First-principles data

Calculations on lithium metatitanate (C2/m, #12) with r2SCAN yield an anodic limit vs. Li of 3.62 V, an onset voltage of reduction relative to lithium of 0.32 V, a Li capacity of the first oxidation step of 488 mAh/g, a Q_red (first step, Li uptake) of 81 mAh/g and an ESW width vs Li of 3.31 V.

With r2SCAN, we obtain for Li2MgTiO4 (lithium magnesium titanium oxide) (I-4m2, #119) (remark: the crystal is unstable) an anodic limit vs. Li of 3.37 V, an onset voltage of reduction relative to lithium of 0.86 V and an ESW width vs Li of 2.51 V.